DFT results

At the ωB97M-V//ωB97X-D3(BJ) level, gas-phase elimination of atomic fluorine from BOF2⁺ yielding BOF⁺ (remark: not checked against measurements) shows a dissociation energy (T = 0 K) of 2.93 eV. At the ωB97M-V//ωB97X-D3(BJ) level, the gas-phase dissociation InMe2(OtBu)⁻ → InMe2 + OtBu⁻ (remark: not checked against measurements) shows a dissociation energy (T = 0 K) of 2.22 eV. According to ωB97M-V//ωB97X-D3(BJ), the breakup of free YO(OH)⁺ into the OH⁺ fragment ion and its neutral partner YO (remark: not checked against measurements) has a dissociation energy (T = 0 K) of 9.66 eV. According to ωB97M-V//ωB97X-D3(BJ), the gas-phase dissociation PbS2⁻ → PbS⁻ + S (remark: not checked against measurements) has a dissociation energy (T = 0 K) of 3.06 eV.